Relaxed structures from a DFT study of a neutral Si atom on In's site in clean InP(110)

They can include metastable forms and reference structures, such as a clean host or a free molecule. Learned potentials proposed many of the starting structures, and made any amorphous part.

A slab (H12In53P54Si, net moment 1 μB), relaxed in r2SCAN+rVV10 with the first 24 atoms held:
120
Lattice="12.4857 0 0 0 11.7716 0 0 0 30" pbc="T T F"
H 0 1.01 6
H 4.162 1.01 6
H 8.324 1.01 6
H 0 6.896 6
H 4.162 6.896 6
H 8.324 6.896 6
H 2.081 3.589 6.261
H 6.243 3.589 6.261
H 10.405 3.589 6.261
H 2.081 9.475 6.261
H 6.243 9.475 6.261
H 10.405 9.475 6.261
In 0 0 7.429
In 4.162 0 7.429
In 8.324 0 7.429
P 2.081 4.414 7.429
P 6.243 4.414 7.429
P 10.405 4.414 7.429
In 0 5.886 7.429
In 4.162 5.886 7.429
In 8.324 5.886 7.429
P 2.081 10.3 7.429
P 6.243 10.3 7.429
P 10.405 10.3 7.429
P 0 1.381 9.543
P 4.162 1.38 9.542
P 8.324 1.381 9.543
In 2.081 2.853 9.463
In 6.243 2.853 9.463
In 10.405 2.854 9.465
P 0 7.268 9.541
P 4.162 7.269 9.54
P 8.324 7.268 9.541
In 2.08 8.74 9.466
In 6.243 8.74 9.466
In 10.405 8.741 9.465
P 2.081 4.317 11.559
P 6.243 4.317 11.559
P 10.405 4.315 11.565
In -0.001 5.787 11.605
In 4.162 5.788 11.604
In 8.324 5.787 11.605
P 2.08 10.202 11.566
P 6.244 10.202 11.566
P 10.405 10.202 11.565
In 0 11.674 11.609
In 4.162 11.672 11.607
In 8.324 11.674 11.609
In 2.081 2.852 13.649
In 6.243 2.852 13.649
P 0 1.38 13.678
P 4.162 1.381 13.673
P 8.323 1.381 13.678
In 10.405 2.851 13.658
P 4.162 7.266 13.672
P 8.325 7.263 13.674
P 12.484 7.263 13.674
In 2.08 8.735 13.657
In 6.244 8.735 13.657
In 10.405 8.735 13.655
P 2.08 4.32 15.737
P 6.244 4.32 15.737
In 4.162 5.793 15.747
In 8.328 5.789 15.748
In 12.481 5.789 15.748
P 2.08 10.203 15.747
P 6.244 10.203 15.747
P 10.405 10.204 15.743
In 4.162 11.671 15.742
P 10.405 4.309 15.755
In -0.001 11.674 15.751
In 8.325 11.674 15.75
P 0.002 1.371 17.83
P 4.162 1.378 17.813
P 8.321 1.371 17.83
In 2.078 2.847 17.821
In 6.246 2.847 17.821
P 4.162 7.277 17.817
P 8.329 7.28 17.813
P 12.48 7.28 17.813
In 2.08 8.746 17.846
In 6.244 8.746 17.846
In 10.405 2.846 17.853
In 10.405 8.762 17.852
P 2.073 4.307 19.903
P 6.251 4.307 19.903
P 10.405 4.306 19.943
In 4.162 5.761 19.858
In 8.328 5.793 19.868
In 12.481 5.794 19.868
P 10.405 10.219 19.949
In 0.02 11.686 19.916
In 4.162 11.668 19.876
In 8.304 11.686 19.916
P 2.092 10.171 19.964
P 6.232 10.171 19.964
P 0.029 1.43 22.003
P 4.162 1.385 21.967
P 8.295 1.43 22.003
P 4.162 7.154 22.011
P 8.328 7.29 21.952
P 12.482 7.29 21.952
In 2.132 2.916 22.063
In 6.192 2.917 22.063
In 10.405 2.872 22.094
In 2.105 8.712 22.11
In 6.218 8.712 22.11
In 10.405 8.766 22.082
In 0.055 5.425 23.643
In 8.269 5.425 23.643
In 0.009 11.274 23.628
In 4.162 11.268 23.636
In 8.315 11.274 23.628
Si 4.162 5.676 23.725
P 2.339 4.391 24.156
P 5.985 4.391 24.156
P 10.405 4.196 24.297
P 2.085 10.029 24.306
P 6.239 10.029 24.306
P 10.405 10.052 24.297

A slab (H12In53P54Si, net moment 1 μB), relaxed in r2SCAN+rVV10 with the first 24 atoms held:
120
Lattice="12.4857 0 0 0 11.7716 0 0 0 30" pbc="T T F"
H 0 1.01 6
H 4.162 1.01 6
H 8.324 1.01 6
H 0 6.896 6
H 4.162 6.896 6
H 8.324 6.896 6
H 2.081 3.589 6.261
H 6.243 3.589 6.261
H 10.405 3.589 6.261
H 2.081 9.475 6.261
H 6.243 9.475 6.261
H 10.405 9.475 6.261
In 0 0 7.429
In 4.162 0 7.429
In 8.324 0 7.429
P 2.081 4.414 7.429
P 6.243 4.414 7.429
P 10.405 4.414 7.429
In 0 5.886 7.429
In 4.162 5.886 7.429
In 8.324 5.886 7.429
P 2.081 10.3 7.429
P 6.243 10.3 7.429
P 10.405 10.3 7.429
P 0 1.384 9.539
P 4.162 1.384 9.538
P 8.323 1.381 9.541
In 2.081 2.857 9.468
In 6.244 2.855 9.465
In 10.404 2.854 9.464
P 0 7.266 9.542
P 4.161 7.266 9.544
P 8.324 7.268 9.542
In 2.081 8.739 9.464
In 6.242 8.739 9.465
In 10.405 8.74 9.465
P 2.081 4.316 11.572
P 6.244 4.318 11.562
P 10.403 4.316 11.563
In -0.001 5.787 11.608
In 4.162 5.787 11.611
In 8.324 5.789 11.608
P 2.081 10.203 11.562
P 6.241 10.201 11.565
P 10.406 10.202 11.565
In 0 11.675 11.601
In 4.162 11.674 11.6
In 8.323 11.671 11.604
P 4.164 1.386 13.663
P 8.323 1.372 13.674
P 12.484 1.385 13.666
In 2.081 2.854 13.668
In 6.249 2.853 13.654
In 10.399 2.852 13.655
P 0.001 7.263 13.677
P 4.16 7.264 13.681
P 8.325 7.268 13.677
In 2.079 8.735 13.653
In 6.242 8.734 13.656
In 10.407 8.735 13.657
P 6.249 4.33 15.738
P 10.399 4.326 15.74
P 2.081 10.201 15.742
In 4.165 11.669 15.721
In 8.323 11.662 15.745
In 12.482 11.668 15.725
P 2.08 4.321 15.766
In 4.162 5.79 15.757
In 8.327 5.81 15.763
In 12.482 5.794 15.757
P 6.237 10.19 15.752
P 10.409 10.191 15.753
P 4.174 1.39 17.779
P 8.321 1.387 17.801
P 12.474 1.392 17.783
In 2.082 2.833 17.842
In 6.251 2.873 17.831
In 10.394 2.87 17.836
P 0.017 7.236 17.85
P 4.142 7.248 17.846
P 8.329 7.302 17.832
In 2.07 8.736 17.837
In 6.223 8.744 17.864
In 10.437 8.748 17.869
In 0.03 11.697 19.842
In 4.138 11.68 19.83
P 6.251 4.342 19.916
P 10.395 4.346 19.912
In 4.15 5.786 19.93
In 8.325 5.848 19.912
P 2.079 10.179 19.935
In 8.324 11.682 19.866
P 2.076 4.203 20.028
In 0.002 5.793 19.967
P 6.228 10.206 19.953
P 10.425 10.221 19.956
P 3.985 1.544 21.838
P 8.359 1.467 21.897
P 0.176 1.565 21.861
Si 2.077 2.87 21.915
In 6.225 2.883 22.035
P 12.48 7.231 22.047
P 4.137 7.281 22.02
P 8.328 7.307 22.032
In 10.478 2.99 22.085
In 2.029 8.744 22.102
In 6.225 8.766 22.114
In 10.45 8.764 22.106
In 4.16 5.259 23.535
In 4.09 11.416 23.54
In 0.064 11.428 23.561
In 8.326 11.371 23.568
In 8.346 5.356 23.658
P 2.059 3.897 23.871
In 0.026 5.584 24.075
P 6.194 10.217 24.229
P 10.452 10.212 24.23
P 6.242 4.112 24.28
P 10.402 4.117 24.331
P 2.078 10.129 24.271

A slab (H12In53P54Si, net moment 1 μB), relaxed in r2SCAN+rVV10 with the first 24 atoms held:
120
Lattice="12.4857 0 0 0 11.7716 0 0 0 30" pbc="T T F"
H 0 1.01 6
H 4.162 1.01 6
H 8.324 1.01 6
H 0 6.896 6
H 4.162 6.896 6
H 8.324 6.896 6
H 2.081 3.589 6.261
H 6.243 3.589 6.261
H 10.405 3.589 6.261
H 2.081 9.475 6.261
H 6.243 9.475 6.261
H 10.405 9.475 6.261
In 0 0 7.429
In 4.162 0 7.429
In 8.324 0 7.429
P 2.081 4.414 7.429
P 6.243 4.414 7.429
P 10.405 4.414 7.429
In 0 5.886 7.429
In 4.162 5.886 7.429
In 8.324 5.886 7.429
P 2.081 10.3 7.429
P 6.243 10.3 7.429
P 10.405 10.3 7.429
P 0 1.384 9.538
P 4.161 1.384 9.539
P 8.324 1.381 9.542
In 2.081 2.856 9.468
In 6.244 2.854 9.464
In 10.404 2.854 9.464
P 0 7.266 9.543
P 4.162 7.266 9.543
P 8.324 7.268 9.542
In 2.081 8.739 9.465
In 6.242 8.74 9.466
In 10.405 8.74 9.466
P 2.081 4.316 11.571
P 6.244 4.316 11.562
P 10.403 4.316 11.562
In -0.001 5.786 11.609
In 4.163 5.786 11.608
In 8.323 5.788 11.607
P 2.081 10.203 11.563
P 6.241 10.203 11.565
P 10.407 10.202 11.565
In 0 11.675 11.6
In 4.161 11.676 11.603
In 8.324 11.671 11.606
P 4.163 1.385 13.669
P 8.325 1.372 13.678
P 12.484 1.384 13.665
In 2.08 2.853 13.667
In 6.249 2.851 13.654
In 10.4 2.852 13.654
P 0.001 7.265 13.678
P 4.161 7.265 13.677
P 8.323 7.269 13.673
In 2.081 8.736 13.653
In 6.242 8.737 13.657
In 10.405 8.736 13.657
P 6.251 4.328 15.737
P 10.397 4.329 15.737
In 4.166 5.79 15.75
P 2.079 10.198 15.744
In 4.162 11.667 15.729
In 12.481 11.671 15.728
P 2.082 4.323 15.764
In 8.324 5.814 15.76
In 12.482 5.79 15.752
P 6.238 10.193 15.753
P 10.41 10.189 15.754
In 8.326 11.662 15.752
P 4.169 1.389 17.787
P 8.326 1.385 17.81
P 12.471 1.38 17.789
In 2.07 2.823 17.831
In 6.251 2.862 17.824
In 10.402 2.866 17.828
P 0.015 7.25 17.84
P 4.151 7.25 17.836
P 8.325 7.305 17.83
In 2.082 8.74 17.845
In 6.224 8.758 17.873
In 10.427 8.76 17.879
P 6.251 4.326 19.91
P 10.392 4.33 19.917
In -0.001 5.786 19.918
In 4.158 5.783 19.913
In 8.321 5.838 19.9
P 2.08 10.183 19.936
In 0.041 11.71 19.886
In 4.127 11.695 19.851
In 8.331 11.682 19.88
P 2.081 4.204 20.015
P 6.224 10.226 19.961
P 10.435 10.231 19.961
P 8.336 1.421 21.95
P 0.204 1.498 21.911
P 3.97 1.537 21.886
Si 2.052 2.837 21.878
In 6.218 2.872 22.032
In 10.477 2.857 22.029
P -0.001 7.308 21.99
P 4.123 7.31 21.976
P 8.337 7.33 21.991
In 6.221 8.776 22.117
In 2.042 8.842 22.154
In 10.433 8.848 22.156
In 4.198 5.312 23.482
In 12.446 5.311 23.508
In 8.331 5.391 23.598
In 8.341 11.309 23.645
In 4.045 11.38 23.604
P 2.082 3.919 23.844
In 0.051 11.762 24.139
P 6.173 10.2 24.239
P 6.248 4.129 24.269
P 10.399 4.113 24.272
P 2.046 10.119 24.329
P 10.458 10.193 24.288

A slab (H12In53P54Si, net moment 1 μB), relaxed in r2SCAN+rVV10 with the first 24 atoms held:
120
Lattice="12.4857 0 0 0 11.7716 0 0 0 30" pbc="T T F"
H 0 1.01 6
H 4.162 1.01 6
H 8.324 1.01 6
H 0 6.896 6
H 4.162 6.896 6
H 8.324 6.896 6
H 2.081 3.589 6.261
H 6.243 3.589 6.261
H 10.405 3.589 6.261
H 2.081 9.475 6.261
H 6.243 9.475 6.261
H 10.405 9.475 6.261
In 0 0 7.429
In 4.162 0 7.429
In 8.324 0 7.429
P 2.081 4.414 7.429
P 6.243 4.414 7.429
P 10.405 4.414 7.429
In 0 5.886 7.429
In 4.162 5.886 7.429
In 8.324 5.886 7.429
P 2.081 10.3 7.429
P 6.243 10.3 7.429
P 10.405 10.3 7.429
P 0.001 1.383 9.541
P 4.162 1.384 9.54
P 8.322 1.383 9.541
In 2.081 2.857 9.465
In 6.243 2.857 9.465
In 10.405 2.853 9.464
P -0.001 7.266 9.541
P 4.162 7.264 9.548
P 8.325 7.266 9.541
In 2.082 8.737 9.464
In 6.242 8.737 9.464
In 10.405 8.739 9.464
P 2.08 4.321 11.563
P 6.244 4.321 11.563
P 10.405 4.308 11.568
In 4.162 5.791 11.622
In 8.33 5.788 11.607
In 12.48 5.788 11.607
P 2.082 10.201 11.561
P 6.241 10.201 11.561
P 10.405 10.206 11.558
In 0.002 11.672 11.604
In 4.162 11.672 11.601
In 8.322 11.672 11.604
In 2.079 2.843 13.644
In 6.244 2.843 13.644
P 0.007 1.366 13.679
P 4.162 1.374 13.67
P 8.317 1.366 13.679
In 10.405 2.834 13.658
P 4.162 7.27 13.699
P 8.331 7.279 13.667
P 12.478 7.279 13.667
In 2.079 8.739 13.654
In 6.245 8.739 13.654
In 10.405 8.764 13.664
P 2.073 4.324 15.722
P 6.251 4.324 15.722
P 10.405 4.316 15.732
In 8.332 5.794 15.731
In 12.477 5.794 15.731
In 4.162 11.667 15.741
In 4.162 5.769 15.757
P 2.097 10.173 15.765
P 6.227 10.173 15.764
P 10.405 10.242 15.753
In 0.029 11.687 15.776
In 8.295 11.687 15.776
P 0.032 1.44 17.825
P 4.162 1.392 17.799
P 8.292 1.44 17.825
In 2.127 2.914 17.844
In 6.197 2.914 17.845
In 10.405 2.874 17.842
P 8.334 7.273 17.798
P 12.476 7.273 17.798
In 10.405 8.766 17.835
P 4.162 7.131 17.946
In 2.092 8.703 17.865
In 6.231 8.703 17.865
Si 4.162 5.82 19.843
P 10.405 4.317 19.934
P 2.279 4.475 19.904
P 6.044 4.475 19.904
In 0.019 5.822 19.878
In 8.304 5.822 19.878
P 2.082 10.202 19.905
P 6.242 10.202 19.905
P 10.405 10.216 19.919
In 0.004 11.702 19.869
In 4.162 11.689 19.864
In 8.319 11.702 19.869
P 4.162 7.078 21.723
P 4.162 1.41 21.945
P 0.065 1.472 21.911
P 8.259 1.472 21.911
P 8.331 7.262 21.976
P 12.478 7.262 21.976
In 2.127 8.661 21.977
In 6.196 8.661 21.977
In 10.405 2.852 22.089
In 2.168 2.99 22.109
In 6.156 2.99 22.11
In 10.405 8.754 22.063
In 0.044 11.291 23.524
In 8.279 11.29 23.524
In 4.162 11.241 23.563
In 0.013 5.359 23.661
In 8.311 5.359 23.661
In 4.162 5.731 24.011
P 2.095 9.97 24.183
P 6.229 9.97 24.183
P 10.405 10.128 24.218
P 10.405 4.142 24.298
P 2.107 4.192 24.315
P 6.217 4.192 24.315

A slab (H12In53P54Si, net moment 1 μB), relaxed in r2SCAN+rVV10 with the first 24 atoms held:
120
Lattice="12.4857 0 0 0 11.7716 0 0 0 30" pbc="T T F"
H 0 1.01 6
H 4.162 1.01 6
H 8.324 1.01 6
H 0 6.896 6
H 4.162 6.896 6
H 8.324 6.896 6
H 2.081 3.589 6.261
H 6.243 3.589 6.261
H 10.405 3.589 6.261
H 2.081 9.475 6.261
H 6.243 9.475 6.261
H 10.405 9.475 6.261
In 0 0 7.429
In 4.162 0 7.429
In 8.324 0 7.429
P 2.081 4.414 7.429
P 6.243 4.414 7.429
P 10.405 4.414 7.429
In 0 5.886 7.429
In 4.162 5.886 7.429
In 8.324 5.886 7.429
P 2.081 10.3 7.429
P 6.243 10.3 7.429
P 10.405 10.3 7.429
P 0 1.387 9.539
P 4.162 1.387 9.539
P 8.324 1.374 9.544
In 2.081 2.862 9.483
In 6.248 2.854 9.463
In 10.399 2.854 9.463
P 0.003 7.265 9.542
P 4.159 7.264 9.542
P 8.324 7.273 9.536
In 2.081 8.738 9.461
In 6.24 8.738 9.464
In 10.408 8.738 9.464
P 2.081 4.317 11.604
P 6.25 4.329 11.553
P 10.397 4.329 11.553
In 4.164 5.788 11.609
In 8.324 5.814 11.612
In 12.484 5.788 11.609
P 2.081 10.197 11.56
P 6.234 10.191 11.568
P 10.414 10.191 11.568
In 0.001 11.669 11.594
In 4.161 11.669 11.594
In 8.324 11.654 11.603
In 6.253 2.854 13.632
In 10.395 2.854 13.632
P 4.17 1.386 13.653
P 8.324 1.376 13.654
P 12.478 1.386 13.654
In 2.081 2.826 13.688
P 0.018 7.237 13.694
P 4.144 7.237 13.694
P 8.324 7.305 13.675
In 2.081 8.732 13.651
In 6.213 8.749 13.681
In 10.434 8.749 13.681
P 6.254 4.32 15.714
P 10.394 4.321 15.713
In 8.324 5.811 15.732
P 2.081 10.202 15.734
P 6.21 10.256 15.75
P 10.437 10.256 15.75
In 0.048 11.724 15.746
In 4.114 11.724 15.746
In 8.324 11.686 15.737
In 0.002 5.755 15.774
In 4.16 5.755 15.774
P 2.081 4.195 15.903
P 8.324 1.406 17.788
P 0.195 1.547 17.783
P 3.967 1.548 17.782
Si 2.081 2.879 17.789
In 6.221 2.89 17.82
In 10.427 2.89 17.82
P 4.164 7.274 17.791
P 8.324 7.291 17.787
P 12.484 7.274 17.791
In 2.081 8.742 17.835
In 6.24 8.76 17.824
In 10.407 8.76 17.824
P 2.081 4.159 19.68
In 0 5.729 19.808
In 4.162 5.729 19.808
In 8.324 5.79 19.844
In 0.042 11.713 19.835
In 4.12 11.713 19.835
P 6.256 4.289 19.922
P 10.392 4.289 19.922
P 2.081 10.198 19.909
P 6.218 10.247 19.874
P 10.43 10.247 19.874
In 8.324 11.689 19.86
P 4.176 1.372 21.933
P 12.472 1.372 21.933
P 0.018 7.259 21.859
P 4.144 7.259 21.859
P 8.324 7.308 21.89
P 8.324 1.369 21.956
In 2.081 2.816 21.978
In 6.219 8.774 22.016
In 10.428 8.774 22.016
In 6.253 2.855 22.091
In 10.395 2.855 22.091
In 2.081 8.76 22.066
In 4.176 5.359 23.508
In 8.324 5.393 23.537
In 12.472 5.359 23.508
In 0.004 11.217 23.566
In 4.158 11.217 23.566
In 8.324 11.202 23.578
P 2.081 4.142 24.148
P 6.249 4.182 24.272
P 10.398 4.182 24.272
P 2.081 10.019 24.284
P 6.233 9.999 24.256
P 10.415 9.999 24.257

A slab (H12In53P54Si, net moment 1 μB), relaxed in r2SCAN+rVV10 with the first 24 atoms held:
120
Lattice="12.4857 0 0 0 11.7716 0 0 0 30" pbc="T T F"
H 0 1.01 6
H 4.162 1.01 6
H 8.324 1.01 6
H 0 6.896 6
H 4.162 6.896 6
H 8.324 6.896 6
H 2.081 3.589 6.261
H 6.243 3.589 6.261
H 10.405 3.589 6.261
H 2.081 9.475 6.261
H 6.243 9.475 6.261
H 10.405 9.475 6.261
In 0 0 7.429
In 4.162 0 7.429
In 8.324 0 7.429
P 2.081 4.414 7.429
P 6.243 4.414 7.429
P 10.405 4.414 7.429
In 0 5.886 7.429
In 4.162 5.886 7.429
In 8.324 5.886 7.429
P 2.081 10.3 7.429
P 6.243 10.3 7.429
P 10.405 10.3 7.429
P -0.001 1.387 9.539
P 4.162 1.387 9.54
P 8.324 1.373 9.545
In 2.081 2.861 9.482
In 6.249 2.854 9.464
In 10.399 2.855 9.465
P 0.003 7.265 9.542
P 4.159 7.266 9.54
P 8.324 7.274 9.536
In 2.081 8.738 9.461
In 6.24 8.739 9.464
In 10.408 8.738 9.464
P 2.081 4.317 11.603
P 6.25 4.331 11.553
P 10.397 4.332 11.553
In -0.001 5.789 11.609
In 4.164 5.789 11.605
In 8.323 5.816 11.614
P 2.081 10.197 11.56
P 6.234 10.19 11.569
P 10.414 10.189 11.569
In 0 11.668 11.594
In 4.161 11.668 11.595
In 8.324 11.654 11.605
In 6.253 2.857 13.633
In 10.394 2.859 13.634
P 4.17 1.389 13.653
P 8.325 1.379 13.654
P 12.476 1.39 13.651
In 2.08 2.827 13.687
P 0.02 7.234 13.699
P 4.144 7.234 13.693
P 8.323 7.306 13.68
In 2.082 8.73 13.651
In 6.212 8.749 13.684
In 10.435 8.747 13.684
P 6.252 4.318 15.719
P 10.394 4.322 15.719
In 8.321 5.813 15.739
P 2.08 10.208 15.729
P 6.212 10.26 15.75
P 10.436 10.257 15.75
In 0.045 11.728 15.743
In 4.115 11.727 15.745
In 8.324 11.692 15.738
In 0.004 5.754 15.783
In 4.16 5.758 15.78
P 2.082 4.187 15.907
P 8.325 1.408 17.793
P 0.188 1.544 17.786
P 3.972 1.546 17.788
Si 2.08 2.87 17.804
In 6.224 2.898 17.838
In 10.425 2.898 17.834
P 0.003 7.282 17.793
P 4.162 7.276 17.791
P 8.32 7.293 17.795
In 2.089 8.748 17.831
In 6.232 8.763 17.825
In 10.406 8.758 17.822
P 2.085 4.164 19.686
In 0.006 5.742 19.812
In 4.158 5.756 19.841
In 0.045 11.728 19.849
P 6.249 4.304 19.93
P 10.394 4.3 19.933
In 8.32 5.804 19.863
P 2.084 10.204 19.905
P 10.434 10.247 19.868
P 6.212 10.255 19.871
In 4.118 11.737 19.854
In 8.324 11.699 19.867
P 0.002 1.404 21.933
P 4.177 1.409 21.946
P 0.029 7.241 21.886
P 4.145 7.186 21.926
P 8.316 7.311 21.916
P 8.295 1.396 21.952
In 2.101 2.878 22.026
In 2.122 8.706 22.04
In 6.173 8.726 21.992
In 10.437 8.737 21.997
In 10.386 2.846 22.101
In 6.226 2.932 22.142
In 0.018 5.356 23.59
In 8.301 5.41 23.613
In 8.318 11.227 23.567
In 0.009 11.253 23.571
In 4.159 11.258 23.59
In 4.172 5.732 24.098
P 2.111 4.167 24.177
P 2.081 10.014 24.243
P 6.23 9.994 24.223
P 10.417 10.005 24.222
P 6.248 4.201 24.312
P 10.396 4.191 24.266

A slab (H12In53P54Si, net moment 1 μB), relaxed in r2SCAN+rVV10 with the first 24 atoms held:
120
Lattice="12.4857 0 0 0 11.7716 0 0 0 30" pbc="T T F"
H 0 1.01 6
H 4.162 1.01 6
H 8.324 1.01 6
H 0 6.896 6
H 4.162 6.896 6
H 8.324 6.896 6
H 2.081 3.589 6.261
H 6.243 3.589 6.261
H 10.405 3.589 6.261
H 2.081 9.475 6.261
H 6.243 9.475 6.261
H 10.405 9.475 6.261
In 0 0 7.429
In 4.162 0 7.429
In 8.324 0 7.429
P 2.081 4.414 7.429
P 6.243 4.414 7.429
P 10.405 4.414 7.429
In 0 5.886 7.429
In 4.162 5.886 7.429
In 8.324 5.886 7.429
P 2.081 10.3 7.429
P 6.243 10.3 7.429
P 10.405 10.3 7.429
P 4.164 1.394 9.532
P 8.324 1.381 9.536
P 12.484 1.393 9.533
In 2.081 2.852 9.486
In 6.25 2.856 9.458
In 10.398 2.855 9.457
P 8.322 7.287 9.536
In 2.081 8.733 9.459
In 6.222 8.745 9.477
In 10.424 8.742 9.476
P 0.018 7.24 9.557
P 4.145 7.242 9.556
P 6.248 4.32 11.548
P 10.4 4.32 11.548
In 0.011 5.753 11.628
In 4.152 5.755 11.626
In 8.324 5.804 11.594
P 2.079 10.207 11.552
P 6.213 10.243 11.564
P 10.43 10.24 11.562
In 0.033 11.716 11.613
In 4.122 11.719 11.611
In 8.323 11.676 11.603
P 2.083 4.195 11.724
Si 2.079 2.854 13.63
In 6.218 2.866 13.642
In 10.427 2.864 13.641
In 2.082 8.74 13.64
In 6.24 8.753 13.637
In 10.406 8.753 13.637
P 8.322 1.396 13.654
P 0.172 1.521 13.653
P 3.983 1.526 13.652
P 0.001 7.273 13.651
P 4.161 7.272 13.652
P 8.323 7.284 13.652
P 2.083 4.19 15.523
P 6.249 4.316 15.727
P 10.399 4.316 15.726
In 0.011 5.75 15.683
In 4.152 5.752 15.686
In 8.324 5.802 15.723
P 2.079 10.21 15.716
P 6.217 10.247 15.696
P 10.425 10.243 15.699
In 0.029 11.716 15.707
In 4.125 11.719 15.708
In 8.322 11.684 15.722
P 0.017 7.243 17.748
P 4.168 1.392 17.785
P 8.324 1.381 17.793
P 12.48 1.391 17.784
In 2.082 2.84 17.762
In 6.251 2.86 17.832
In 10.397 2.86 17.831
P 4.144 7.245 17.75
P 8.321 7.292 17.773
In 2.08 8.737 17.813
In 6.219 8.748 17.785
In 10.424 8.743 17.786
P 2.078 4.305 19.848
In 4.158 5.789 19.836
In 8.32 5.801 19.841
In 12.483 5.787 19.834
In -0.001 11.665 19.846
In 4.164 11.664 19.846
P 6.242 4.314 19.913
P 10.399 4.314 19.912
P 2.081 10.185 19.901
P 6.239 10.179 19.892
P 10.411 10.178 19.891
In 8.325 11.658 19.852
P 4.161 1.389 21.922
P 8.322 1.39 21.929
P 12.483 1.389 21.922
P 0.001 7.272 21.919
P 4.159 7.272 21.922
P 8.323 7.276 21.933
In 2.079 2.868 22.015
In 6.241 2.869 22.062
In 10.402 2.868 22.062
In 2.08 8.747 22.058
In 6.24 8.748 22.052
In 10.406 8.748 22.052
In 0 5.379 23.584
In 4.166 5.384 23.593
In 8.325 5.38 23.594
In 4.156 11.267 23.587
In 8.32 11.262 23.587
In 12.483 11.263 23.584
P 2.083 4.144 24.234
P 6.242 4.155 24.273
P 10.408 4.156 24.273
P 2.078 10.037 24.268
P 6.236 10.037 24.264
P 10.403 10.036 24.265
